DFT results

Calculations on cubic La3GdPt4Bi4 (space group P-43m) with PBE yield a net moment of 0.58 μB/atom.
With PBEsol, we obtain for Nb substituting for Re in WReO6 (space group P4/mmm) (1 in 4) a lattice constant a of 3.803 Å, a lattice constant c of 7.610 Å, a mean distance from the doped site to its 6 nearest neighbours of 1.951 Å and a change in volume per atom of 1.274 %.